Relaxed structures from a DFT study of Mg on Sc's site in Sc2O3 (Ia-3)

They can include metastable forms and reference structures, such as a clean host or a free molecule. Learned potentials proposed many of the starting structures, and made any amorphous part.

A periodic cell (MgO96Sc63, net moment 1 μB), relaxed in HSE06:
160
Lattice="9.8337 0 -9.8337 -9.8337 -9.8337 0 -9.8337 0 -9.8337" pbc="T T T"
O -1.393 -1.295 -18.726
O -3.976 -3.532 -18.379
O -6.213 -5.859 -18.281
Sc -2.814 -4.918 -17.209
Sc -2.138 -0.021 -17.197
Sc -9.831 -7.369 -16.862
Sc -4.917 -2.436 -16.841
O -8.563 -8.889 -16.142
O -5.867 -8.446 -16.051
O -3.975 -6.315 -16.052
O -6.208 -3.99 -16.136
O -3.623 -0.964 -16.144
O -0.934 -1.378 -16.04
O -8.446 -6.205 -15.691
O -3.529 -3.639 -15.691
O -11.275 -8.543 -15.647
Sc -4.919 -9.829 -14.753
Sc -7.378 -7.727 -14.751
Sc -2.458 -7.023 -14.754
Sc -4.919 -4.921 -14.757
Sc -7.357 -2.795 -14.758
Sc -2.491 -2.097 -14.75
Sc -9.811 -4.893 -14.744
Sc -0.001 -0.011 -14.744
O -13.193 -8.625 -13.914
O -3.531 -8.543 -13.815
O -6.308 -6.214 -13.81
O -1.387 -3.63 -13.809
O 1.388 -1.291 -13.814
O -8.896 -8.446 -13.461
O -10.76 -6.281 -13.462
O -0.939 -6.311 -13.46
O -5.856 -3.537 -13.46
O -6.211 -8.895 -13.368
O -3.625 -5.862 -13.366
O -8.543 -3.969 -13.357
O 1.29 -3.971 -13.364
O -3.952 -1.403 -13.434
O -1.279 -0.951 -13.355
Sc -4.916 -7.376 -12.648
Sc 0 -2.466 -12.646
Sc -2.811 -9.831 -12.292
Sc -11.933 -4.918 -12.284
Sc -7.022 -4.917 -12.293
Sc -2.107 -4.918 -12.297
Sc -2.787 -0.091 -12.251
Sc 2.105 -0.001 -12.292
Sc -4.914 -2.462 -11.956
Sc -9.829 -7.379 -11.94
Sc 0.002 -7.379 -11.941
Sc 4.917 -2.452 -11.941
O -11.118 -8.906 -11.214
O -1.29 -8.893 -11.216
O -13.794 -8.461 -11.215
O -8.542 -5.86 -11.223
O 1.287 -5.852 -11.215
O -3.623 -3.979 -11.218
O -6.206 -0.946 -11.223
O 3.625 -0.939 -11.227
O -3.972 -8.444 -11.13
O -5.856 -6.305 -11.127
O -10.778 -3.534 -11.128
O -0.941 -3.528 -11.123
O -8.892 -1.383 -11.125
O 0.943 -1.388 -11.126
O -8.443 -8.541 -10.779
O -11.219 -6.214 -10.78
O -1.386 -6.21 -10.774
O -6.309 -3.63 -10.774
O 3.528 -3.621 -10.773
O 6.307 -1.296 -10.781
O -3.53 -1.302 -10.746
Sc -12.284 -7.734 -9.85
Sc -4.919 -9.83 -9.833
Sc -2.461 -7.728 -9.828
Sc -7.37 -7.024 -9.832
Sc 2.437 -7.021 -9.82
Sc -9.829 -4.918 -9.832
Sc -4.92 -4.922 -9.836
Sc -0.006 -4.913 -9.834
Sc 4.916 -4.898 -9.816
Sc -12.292 -2.812 -9.833
Sc -2.456 -2.822 -9.825
Sc -7.379 -2.109 -9.84
Sc 2.461 -2.097 -9.826
Sc -4.931 -0.008 -9.842
Sc 0.013 0.001 -9.826
Sc 9.832 0 -9.83
O -16.14 -8.541 -8.903
O -6.299 -8.541 -8.904
O -13.368 -6.213 -8.909
O -3.526 -6.205 -8.892
O -8.449 -3.625 -8.894
O 1.389 -3.626 -8.893
O -1.383 -1.292 -8.894
O 3.985 -1.387 -8.551
O -13.461 -8.893 -8.481
O -3.627 -8.893 -8.451
O -10.779 -8.44 -8.545
O -0.944 -8.448 -8.522
O -8.894 -6.306 -8.543
O 0.933 -6.307 -8.534
O -3.981 -3.528 -8.537
O -5.857 -1.381 -8.546
O -6.21 -5.858 -8.444
O -11.127 -3.979 -8.447
O -1.293 -3.973 -8.444
O -8.543 -0.942 -8.446
O 1.297 -0.94 -8.444
Sc -14.75 -7.376 -7.739
Sc -4.926 -7.392 -7.712
Sc -9.838 -2.456 -7.725
Sc 0.007 -2.45 -7.728
Sc -11.938 -9.832 -7.382
Sc -7.731 -4.924 -7.376
Sc -2.824 -4.906 -7.388
Sc 2.109 -4.908 -7.369
Sc -7.028 0.001 -7.379
Sc 2.834 -0.001 -7.351
Sc -9.828 -7.378 -7.018
Sc -4.919 -2.453 -7.021
O -8.545 -8.897 -6.304
O -11.125 -5.858 -6.306
O -1.281 -5.843 -6.316
O -6.208 -3.978 -6.301
O -3.628 -0.934 -6.313
O -5.866 -8.437 -6.217
O -3.972 -6.28 -6.209
O -8.893 -3.529 -6.209
O 0.945 -3.521 -6.209
O -0.943 -1.384 -6.211
O -11.222 -8.542 -5.86
O -8.442 -6.212 -5.86
O -6.31 -1.291 -5.864
O 3.509 -1.31 -5.877
O -3.536 -3.62 -5.848
Sc -2.419 -6.938 -4.951
Sc -9.826 -9.829 -4.917
Sc -7.342 -7.744 -4.931
Sc -9.838 -4.921 -4.921
Sc -4.932 -4.912 -4.922
Sc -7.379 -2.809 -4.923
Sc -2.457 -2.098 -4.917
Mg 4.87 -0.06 -4.938
O -6.328 -6.18 -3.965
O -1.395 -3.623 -3.976
O 1.391 -1.286 -3.97
O -8.876 -8.448 -3.623
O -5.858 -3.522 -3.626
O -3.978 -1.383 -3.629
O -6.159 -8.86 -3.514
O -3.633 -5.942 -3.519
O -1.292 -0.937 -3.53
Sc -5.016 -7.327 -2.756
Sc 0.004 -2.449 -2.81
Sc -7.704 -9.825 -2.473
Sc -7.045 -4.889 -2.455
O -3.631 -3.988 -1.4
O -5.878 -6.301 -1.281
O -8.444 -8.54 -0.939
